Calculated properties

Within harmonic transition-state theory on RPBE//rev-vdW-DF2, the surface reaction SiH4* + Cl* → SiH3* + HCl* on the Si-terminated (111) surface of C54 TiSi2 (remark: a pose with a barely broken bond is lower) is found to have a log10 of the forward rate constant in s⁻¹ (200 °C, per site at unit coverages) of -1.7, a log10 of the forward rate constant in s⁻¹ (300 °C, per site at unit coverages) of 0.4 and a log10 of the forward rate constant in s⁻¹ (400 °C, per site at unit coverages) of 1.9.
the gas-phase ion-pair dissociation e⁻ + LaF2 → LaF⁺ + F⁻ + e⁻ was studied in ωB97M-V//ωB97X-D3(BJ) (remark: not checked against measurements), where its thermochemical threshold energy at 0 K equals 8.76 eV.
Within transition-state theory on HSE06-D3(BJ)//r2SCAN+rVV10 with a CCSD(T) cluster correction, the reaction N-H* + SiH2Cl2 → N-SiHCl2* + H2 (first ligand exchange) on β-Si3N4(0001) with respective NH2 and NH surface densities of 6.0 and 6.0 nm⁻² (A_cell = 1.50 nm²) (remark: r2SCAN+rVV10 missed its lab check on barriers; other bonds change too) is found to have a log10 of the rate of crossing the barrier in s⁻¹ (from the gas at 1 Torr, per free site, 100 °C) of -9.8, a log10 of the rate of crossing the barrier in s⁻¹ (from the gas at 1 Torr, per free site, 200 °C) of -7.7, a log10 of the rate of crossing the barrier in s⁻¹ (from the gas at 1 Torr, per free site, 300 °C) of -6.2, a log10 of the rate of crossing the barrier in s⁻¹ (from the gas at 1 Torr, per free site, 400 °C) of -5.2, a log10 of the rate constant of crossing the barrier in s⁻¹ (from the adsorbed state, 100 °C) of -5.6 and a log10 of the rate constant of crossing the barrier in s⁻¹ (from the adsorbed state, 200 °C) of -2.0.
A W-for-Al substitution in wurtzite AlN (1E20 defects/cc, defect charge +3, free-carrier scattering off) was studied in PBEsol (partly with r2SCAN force constants) + T-matrix and Boltzmann transport (remark: the same calculation in r2SCAN missed its lab check on dopants that give free carriers), where its mean phonon-defect scattering rate from the mass change alone (2 THz) equals 9.1 ns⁻¹, its mean phonon-defect scattering rate from the mass change alone (3 THz) equals 190 ns⁻¹, its mean phonon-defect scattering rate from the mass change alone (4 THz) equals 420 ns⁻¹, its mean phonon-defect scattering rate from the mass change alone (6 THz) equals 72 ns⁻¹, its mean phonon-defect scattering rate from the mass change alone (8 THz) equals 65 ns⁻¹ and its mean phonon-defect scattering rate from the mass change alone (12 THz) equals 72 ns⁻¹.
Within rev-vdW-DF2, the step in which adsorbed HCOOH and adsorbed O react to give adsorbed HCOO and adsorbed OH on Ru(10-15) (remark: this method missed its lab check; the barrier may be too low, as DFT didn't follow the whole path) is found to have an activation barrier from the separately adsorbed reactants of 0.40 eV.
Within DFT (r2SCAN), a defect pair of an Al-for-Hf substitution and an Al-for-Hf substitution in ordered Hf0.5Zr0.5O2 (space group Pc) (polar orthorhombic phase, Hf and Zr in alternate (001) planes, charge -2, atom: Al with 6 O at 1.85 to 2.22 Å, part of the defect) is found to have a Bader charge of Al (ground state) of 2.52 e.
The reaction InCl3(THF)2* + 3 H* (on O) → In vacancy holding 3 H + InCl3(THF)2(g) at a top In atom (originally bonded to 5 O) on clean bixbyite In2O3(111) (1.78 nm² slab cell) was studied in r2SCAN+rVV10 (remark: not checked against measurements; a state may be metastable), where its desorption energy of the etch product equals 2.64 eV.
An O atom (bonded to 3 Al at 1.79 to 1.82 Å; 2.4 Å from the defect's centre; 5.0 Å into the amorphous Al2O3 from the interface) at an O vacancy (charge +2; 4.2 Å into the amorphous Al2O3 from the interface) in a stack of bilayer of a-Al2O3 on top of a-In3GaZn2O8 was studied in hybrid DFT (HSE06) (remark: one small model of the interface; includes a wider rearrangement of the stack), where its intrinsic-atomic-orbital (IAO) charge of O (ground state) equals -0.89 e.
wurtzite-structure ZnO with 16.7% of its cation sites occupied by Mg ((0001) film, ε_xx = ε_yy = -2%, single SQS cell (Zn40Mg8O48), single ferroelectric domain) was studied in DFT (PBEsol) (remark: not checked against measurements), where its piezoelectric constant e33 equals 1.05 C/m², its piezoelectric constant e31 equals -0.76 C/m², its piezoelectric constant e15 equals -0.57 C/m² and its piezoelectric constant e31,f of a clamped film equals -1.25 C/m².
a Ga dangling bond (backed by three N) near the interface of Si3N4 on the polar faces of GaN (0.6 Å into the GaN from interface 1, the Ga face, (0001), of GaN against Si3N4, total charge 0, reaction: Ga• + H2 → Ga-H + H) was studied in HISS (remark: one path at one site in one model; a route with other bond changes is lower; the released atom ends up bonded, not free; an end point may not be fully relaxed; more than one step, with one saddle converged; not checked against measurements), where its energy of the transition state relative to the neutral dangling bond alone and H2 in the gas equals 1.52 eV.
Within ωB97M-V//ωB97X-D3(BJ), the gas-phase dissociative electron attachment e⁻ + BMe2(SiCl3) → BMe(SiCl3)⁻ + CH3 (remark: not checked against measurements) is found to have a thermochemical threshold energy at 0 K of 2.86 eV.
Within r2SCAN + SOC + Boltzmann transport with a constant mean free path, CsCu4S3 (space group P4/mmm) (r2SCAN lattice parameters and atomic positions) (remark: the same calculation in r2SCAN missed its lab check; so anisotropic that a polycrystal's value can lie far from the mean) is found to have an apparent carrier density from the size of the mean Hall coefficient at 295 K of 1.12 ×10²² cm⁻³ and a Hall mobility at 295 K per nm of mean free path of 1.79 cm²/(V s).
Within r2SCAN with half a core hole, an O atom (neighbours Ga at 1.86 Å (which has 5 O), Zn at 1.94 Å (4 O), Ga at 2.00 Å (5 O), Zn at 2.08 Å (4 O)) in non-crystalline In–Ga–Zn oxide with [In]:[Ga]:[Zn] = 3:1:2 (melt-quench model no. 2, without defects, 1 eV smearing, energy calibration from the experimental ZnO peak position) (remark: not checked against measurements; a learned potential made the glass) is found to have a peak cross-section of the O K-edge absorption (1st of 3 peaks) of 1.20 Mb, a peak cross-section of the O K-edge absorption (2nd of 3 peaks) of 0.90 Mb and a peak cross-section of the O K-edge absorption (3rd of 3 peaks) of 0.56 Mb.
the gas-phase ion-pair dissociation e⁻ + MoI4 → MoI3⁺ + I⁻ + e⁻ was studied in r2SCAN-D4//ωB97X-D3(BJ) (remark: not checked against measurements), where its thermochemical threshold energy at 0 K equals 7.51 eV.
SiGe (F-43m) with C on 3.12% of the Ge sites (7.3×10²⁰ cm⁻³) (ordered alloy, periodic array of neutral dopants, at the undoped r2SCAN lattice, no spin-orbit coupling) was studied in DFT (r2SCAN) (remark: not checked against measurements), where its dopant scattering potential for electrons (rms matrix element times cell volume, between states 0.57 Å⁻¹ apart and 0.04 eV from the band edge) equals 43 eV Å³.
An O atom (bonded to 2 Ga and 1 Zn; 3.45 Å from the defect) at an O vacancy holding one H (charge +1; as H on metal; the missing O was bonded to 2 In and 1 Zn; nearest metals Zn at 1.9 Å, In at 2.1 Å, In at 2.3 Å, Ga at 3.2 Å and Ga at 3.3 Å) in a-InGaZnO4 (cooling rate 270 K/ps) was studied in DFT (r2SCAN) (remark: not checked against measurements; a learned potential made the glass; without the cell's charged background, about 0.2 eV higher per unit of positive charge; with the core hole its sign may differ), where its initial-state O 1s binding-energy shift (relative to its element's mean in the defect-free film) equals 0.46 eV and its initial-state O 1s binding-energy shift (relative to the same atom without the defect) equals 0.07 eV.
A surface Mg atom (bonded to 5 O, and to N of the adsorbate; 0.1 Å above the adsorbate-free surface's top heavy atom) beside intact adsorbed SiMe3(NMe2) on bare MgO(100) surface (surface concentration Γ = 0.71 nm⁻²) was studied in r2SCAN+rVV10, where its shortest bond length Mg-O equals 2.12 Å, its longest bond length Mg-O equals 2.23 Å and its bond length Mg-N (to the adsorbate) equals 2.46 Å.
A Mg-for-Zr substitution in PbZrO3 (space group Pbam) was studied in DD-RSH-CAM (remark: this charge state isn't settled), where its distance from the Mg atom to its nearest neighbour, O (charge 0) equals 2.02 Å, its displacement of the Mg atom from the lattice site (charge 0) equals 0.14 Å, its distance from the Mg atom to its nearest neighbour, O (charge -2) equals 2.01 Å and its displacement of the Mg atom from the lattice site (charge -2) equals 0.09 Å.
Within ωB97M(2)//PBE0-D3(BJ), the gas-phase reaction Mo(OMe)4 → MoH(OMe)3 + HCHO (remark: not checked against measurements; the saddle lies below the separated products; a ground state's spin is unsure; the products need a change of spin) is found to have an activation enthalpy at 298 K (one step) of 78.6 kJ/mol.
Within harmonic transition-state theory on r2SCAN+rVV10//rev-vdW-DF2, the reaction cyclo[CCH(O)CH2CH2CCHCH2CH]* + O* → cyclo[CCH(O)CH2CH2CCHCHCH]* + OH* on Rh(111) (remark: the same calculation in rev-vdW-DF2 missed its lab check on barriers; the slab's lower magnetic state isn't used) is found to have a log10 of the forward rate constant in s⁻¹ (200 °C, per site at unit coverages) of -0.3, a log10 of the forward rate constant in s⁻¹ (300 °C, per site at unit coverages) of 2.1, a log10 of the forward rate constant in s⁻¹ (400 °C, per site at unit coverages) of 3.8 and a log10 of the backward rate constant in s⁻¹ (300 °C, per site at unit coverages) of -2.9.
Within CCSD(T)//ωB97X-D3(BJ), the gas-phase dissociative electron attachment e⁻ + MoCpF → MoCp + F⁻ (remark: not checked against measurements; some of this molecule's thresholds have a large triples correction) is found to have a thermochemical threshold energy at 0 K of 3.24 eV.
An As-for-Al substitution in α-Al2O3 (space group R-3c) (in the q = 0 charge state) was studied in DFT (r2SCAN), where its Bader charge of O (mean over 3 atoms 2.0 Å from the defect's centre) equals -1.54 e, its Bader charge of O (mean over 3 atoms 2.1 Å from the defect's centre) equals -1.56 e, its Bader charge of Al (one atom 2.8 Å from the defect's centre) equals 2.51 e, its Bader charge of Al (mean over 3 atoms 2.9 Å from the defect's centre) equals 2.51 e, its Bader charge of O (mean over 3 atoms 3.2 Å from the defect's centre) equals -1.67 e and its Bader charge of Al (mean over 2 atoms 3.2 Å from the defect's centre) equals 2.51 e.
the surface reaction CF3C(O)O_ads → CF2C(O)O_ads + F_ads on single-crystal Cu(111) was studied in rev-vdW-DF2 (remark: not checked against measurements), where its reaction energy (each species adsorbed separately) equals 0.80 eV.
the gas-phase oxidative addition RhCp(CO) + CH3OH → RhH(CH3O)Cp(CO) was studied in PBE0-D3(BJ)//ωB97X-D3(BJ) (remark: the same calculation in ωB97M-V missed its lab check on transition metals' reaction enthalpies), where its reaction enthalpy at 298 K equals -47.7 kJ/mol.
Within r2SCAN molecular dynamics, one impact of a neutral 15 eV Ar atom on bare (110) face of W (incidence ⊥ surface, top-layer W 0.87 Å off the incident axis, another W 0.84 Å off it at depth 2.1 Å, slab T = 0 K, depth from the top host atom (+ below, − above)) (remark: one trajectory, not a mean) is found to have a kinetic energy of the slab (at 1.3 fs) of 0.00 eV, a kinetic energy of the slab (at 8.9 fs) of 0.00 eV, a kinetic energy of the slab (at 16.6 fs) of 0.00 eV, a kinetic energy of the slab (at 24.4 fs) of 0.00 eV, a kinetic energy of the slab (at 32.9 fs) of 0.17 eV and a kinetic energy of the slab (at 37 fs) of 0.98 eV.
the gas-phase electron-impact dissociative ionization e + WOCl → WCl⁺ + O + 2e was studied in PBE0-D3(BJ)//ωB97X-D3(BJ) (remark: not checked against measurements), where its thermochemical threshold energy at 0 K equals 15.31 eV.
A Ga atom (bonded to 4 O; 3.16 Å from the defect) at interstitial H (charge +1; as a hydroxyl; nearest metals Ga at 2.4 Å, Zn at 2.6 Å, Zn at 2.8 Å, Ga at 2.8 Å and In at 3.0 Å) in non-crystalline In–Ga–Zn oxide with [In]:[Ga]:[Zn] = 1:1:2 was studied in DFT (r2SCAN) (remark: not checked against measurements; a learned potential made the glass; without the cell's charged background, about 0.2 eV higher per unit of positive charge; with the core hole its sign may differ), where its initial-state Ga 1s binding-energy shift (relative to its element's mean in the defect-free film) equals -0.30 eV and its initial-state Ga 1s binding-energy shift (relative to the same atom without the defect) equals 0.18 eV.
substitutional Cl at the O site in a-InGaZnO with In:Ga:Zn = 1:3:6 (where the removed O had bonds to Ga (1.85 Å), Zn (1.96 and 2.05 Å) and In (2.63 Å)) was studied in DD-PBE0 (remark: a learned potential made the glass; not checked against measurements; one site in one model), where its reaction energy of filling the O vacancy (negative if favourable) (from ½Cl2, charge 0 when empty and +1 when filled, Fermi level at the conduction band minimum) equals -1.44 eV and its reaction energy of filling the O vacancy (negative if favourable) (from ½Cl2, charge +2 when empty and +1 when filled, Fermi level at the conduction band minimum) equals -2.30 eV.
the gas-phase silylation Mo(CH2CHCH2)Cp(CO)2 + SiH4 → Mo(CH2CHCH2)(SiH3)(CO)2 + CpH was studied in PW6B95-D3(BJ)//ωB97X-D3(BJ) (ωB97X-V for some structures) (remark: not checked against measurements), where its reaction enthalpy at 298 K equals 233.6 kJ/mol.
Within r2SCAN on r2SCAN+rVV10 geometries, a C atom (in C8H21HfN2; bonded to 2 H, N and C; C-N 1.46 Å, C-C 1.53 Å; one of 3 alike) of the adsorbed product of the step O-Hf(NEt2)3* → O-HfH(NEt2)2* + EtN=CHMe (earlier: Hf(NEt2)4 binds at O-H and loses NEt2 as HNEt2) on α-cristobalite SiO2(101) with 4.9 single silanols per nm² (coverage 0.61 per nm²) (remark: the product may have lower forms) is found to have a Bader charge of C (ground state) of 0.39 e, a Bader charge of C (with the core hole, counting its charge) of -0.73 e, an adsorbate's gain of Bader electrons with the core hole (which overstates the charge transfer) of 0.08 and a range of the initial-state C 1s shifts over the like atoms (highest less lowest) of 0.14 eV.
A Zr-for-C substitution in 4H-SiC (RTA solution at 300 K, 4H lattice with 1·10²⁰ cm⁻³ Zr_C(k) centers, off-site geometry, q = +1, 1 unpaired electron each, ignoring phonon scattering by electrons and holes) was studied in r2SCAN + T-matrix and Boltzmann transport (remark: this method missed its lab check on dopants that give free carriers; the defect's scattering is probably a little low; leaves out scattering by the defect's spin or reorientation), where its phonon frequency (below which 50% of the heat is carried) equals 2.1 THz and its phonon mean free path (below which 50% of the heat is carried) equals 2300 nm.
SiI3CH3 on the Si-terminated PtSi(011) surface (axes b < a < c) was studied in detailed balance with unit sticking on rev-vdW-DF2 (remark: this method missed its lab check on binding energies), where its log10 of the desorption rate constant in s⁻¹ (200 °C) equals 10.7, its log10 of the desorption rate constant in s⁻¹ (300 °C) equals 11.8 and its log10 of the desorption rate constant in s⁻¹ (400 °C) equals 12.5.